Rh₂As in Fm-3m by r2SCAN meta-GGA -> C11 381 GPa, C12 126 GPa, C44 57.7 GPa
Ba₃Pt₄Al₄ in Cmcm by r2SCAN meta-GGA -> C44 -0.1 GPa, C55 20.6 GPa, C66 22.0 GPa
Ta₈Nb₂Au in C2/m by r2SCAN meta-GGA -> C44 66.5 GPa, C55 57.1 GPa, C66 64.2 GPa, C15 3.3 GPa, C25 0.8 GPa, C35 -0.1 GPa
AgIn3As2Te2 in P-4m2 by r²SCAN+rVV10 -> C11 83.3 GPa, C12 27.4 GPa, C13 43.1 GPa, C33 69.9 GPa, C44 23.0 GPa, C66 12.2 GPa
Nb3Mn2Al3 in Immm by r2SCAN meta-GGA -> C44 111 GPa, C55 111 GPa, C66 104 GPa
AuAs₂Te in P2/m by r2SCAN meta-GGA -> C11 110 GPa, C12 75.6 GPa, C13 46.6 GPa, C22 133 GPa, C23 47.8 GPa, C33 88.6 GPa
Sc5Te8 in C2/m by r²SCAN+rVV10 -> C46 -4.4 GPa
CoGe2 in Pnnm by r2SCAN meta-GGA -> C44 110 GPa, C55 53.7 GPa, C66 80.9 GPa
NiGaTe in R-3m by r²SCAN+rVV10 -> C11 115 GPa, C12 51.1 GPa, C13 30.9 GPa, C33 61.8 GPa, C44 18.1 GPa, C14 8.2 GPa
Ba6InAl in I4/mmm by r2SCAN meta-GGA -> C11 27.2 GPa, C12 6.2 GPa, C13 7.8 GPa, C33 17.5 GPa, C44 7.9 GPa, C66 9.5 GPa
Ta₂NbP in Cmcm by r2SCAN meta-GGA -> C11 324 GPa, C12 150 GPa, C13 167 GPa, C22 346 GPa, C23 176 GPa, C33 329 GPa
V₆O₁₃ in C2/m by r²SCAN+U -> C46 -0.3 GPa
C₁₂H₃₄Cl₂N₄O₂P₂Pt in P-1 by r²SCAN+rVV10 -> C24 0.7 GPa, C25 0.5 GPa, C26 2.9 GPa, C34 0.6 GPa, C35 -1.1 GPa, C36 -0.4 GPa
CrSe2 in P63/mmc by r²SCAN+rVV10 -> C11 122 GPa, C12 36.3 GPa, C13 11.7 GPa, C33 40.6 GPa, C44 10.5 GPa
Co(BrO₄)₂·6H₂O in P-3m1 by r²SCAN+rVV10 -> C11 66.2 GPa, C12 29.1 GPa, C13 13.5 GPa, C33 17.4 GPa, C44 12.7 GPa, C14 -3.4 GPa
Ti₃Te₄Se₂ in P3m1 by r²SCAN+rVV10 -> C11 90.6 GPa, C12 22.6 GPa, C13 13.0 GPa, C33 36.8 GPa, C44 13.1 GPa, C14 -4.5 GPa
PbTiO₃ in P2₁/m by r2SCAN meta-GGA -> C44 45.5 GPa, C55 15.3 GPa, C66 67.3 GPa, C15 7.1 GPa, C25 16.0 GPa, C35 11.1 GPa
Sr2CoWO6 in P-1 by r²SCAN+U -> C11 213 GPa, C12 131 GPa, C13 99.5 GPa, C22 217 GPa, C23 103 GPa, C33 253 GPa
Ba2InSi in Amm2 by r2SCAN meta-GGA -> C11 62.8 GPa, C12 16.8 GPa, C13 9.7 GPa, C22 54.9 GPa, C23 17.6 GPa, C33 35.0 GPa
VGe₂ in I4/mmm by r2SCAN meta-GGA -> C11 231 GPa, C12 125 GPa, C13 74.8 GPa, C33 297 GPa, C44 153 GPa, C66 156 GPa
In4P6N12S in Cm by r2SCAN meta-GGA -> C11 115 GPa, C12 32.7 GPa, C13 0.4 GPa, C22 200 GPa, C23 20.1 GPa, C33 175 GPa
Sc₄Ir₃Zn in I4/mmm by r2SCAN meta-GGA -> C11 245 GPa, C12 97.1 GPa, C13 117 GPa, C33 207 GPa, C44 77.2 GPa, C66 51.0 GPa
BaCu₂SiSeS₃ in P1 by r2SCAN meta-GGA -> C45 2.8 GPa, C46 2.0 GPa, C56 3.1 GPa
Pd2In2Sn in Pmmn by r2SCAN meta-GGA -> C11 143 GPa, C12 73.4 GPa, C13 82.0 GPa, C22 147 GPa, C23 79.5 GPa, C33 139 GPa
ErNiGa₄ in Cmcm by r2SCAN meta-GGA -> C44 46.1 GPa, C55 71.6 GPa, C66 50.9 GPa
Cu₂MgSiSe₂S₂ in Fmm2 by r2SCAN meta-GGA -> C44 38.1 GPa, C55 40.7 GPa, C66 18.3 GPa
Ca₂IrC₂ in P-3m1 by r2SCAN meta-GGA -> C11 103 GPa, C12 46.9 GPa, C13 27.6 GPa, C33 463 GPa, C44 10.7 GPa, C14 -8.1 GPa
Sr₃Zn₂Sn₂ in Immm by r2SCAN meta-GGA -> C44 19.8 GPa, C55 22.2 GPa, C66 28.6 GPa
YRu₂Si₂ in I4/mmm by r2SCAN meta-GGA -> C11 291 GPa, C12 123 GPa, C13 97.9 GPa, C33 235 GPa, C44 77.9 GPa, C66 127 GPa
SnGe₇Te₈ in R3m by r²SCAN+rVV10 -> C11 94.9 GPa, C12 18.7 GPa, C13 21.0 GPa, C33 38.2 GPa, C44 33.1 GPa, C14 -20.1 GPa
LiInThBr6 in P-31c by r²SCAN+rVV10 -> C11 29.3 GPa, C12 15.1 GPa, C13 12.1 GPa, C33 16.7 GPa, C44 7.4 GPa, C15 4.3 GPa
NH₄Zn₄(NH₃)(PO₄)₃ in P-1 by r2SCAN meta-GGA -> C45 0.3 GPa, C46 0.4 GPa, C56 2.3 GPa